First-principles data

According to r2SCAN+rVV10 with independent particles and HSE06's gap, where absorption reaches 1 per μm, Cs2PdI4 (space group P4/mmm) (remark: by direct transitions alone, 0.85 eV above the indirect gap) has a threshold energy hν for an absorption coefficient of 1 per micron of 2.72 eV.
At the r2SCAN with independent particles and HSE06's gap, where absorption reaches 1 per μm level, WSb2O6 (space group Pc) (gap: HSE06, wavelength: 1310, thickness: 500) (remark: by direct transitions alone, 0.45 eV above the indirect gap) shows a threshold energy hν for an absorption coefficient of 1 per micron of 3.30 eV.
According to r2SCAN with independent particles and optB86b-vdW's gap, where absorption reaches 1 per μm, TaI2Cl2 (space group Immm) (remark: 0.62 eV above the gap) has a threshold energy hν for an absorption coefficient of 1 per micron of 1.65 eV.
At the r2SCAN with independent particles and HSE06's gap, where absorption reaches 1 per μm level, Ca(SCN)2 (space group P-421m) (gap: HSE06, wavelength: 546, thickness: 500) (remark: by direct transitions alone, 0.24 eV above the indirect gap) shows a threshold energy hν for an absorption coefficient of 1 per micron of 4.53 eV.
At the r2SCAN with independent particles and G0W0's gap, where absorption reaches 1 per μm level, LiTaMoO6 (space group Pbcn) (remark: by direct transitions alone, 0.12 eV above the indirect gap) shows a threshold energy hν for an absorption coefficient of 1 per micron of 4.23 eV.
At the r2SCAN with independent particles and r2SCAN's gap, where absorption reaches 1 per μm level, K2NiF4-type Ba2ZrS4 (remark: by direct transitions alone, 0.33 eV above the indirect gap) shows a threshold energy hν for an absorption coefficient of 1 per micron of 1.25 eV.
According to an independent-particle absorption spectrum (r2SCAN, shifted to HSE06's gap), α-GeTe (space group R3m) (remark: by direct transitions alone, 0.20 eV above the indirect gap) has a threshold energy hν for an absorption coefficient of 1 per micron of 1.00 eV.
At the r2SCAN with independent particles and r2SCAN's gap, where absorption reaches 1 per μm level, ZrOSe (space group P4/nmm) shows a threshold energy hν for an absorption coefficient of 1 per micron of 1.53 eV.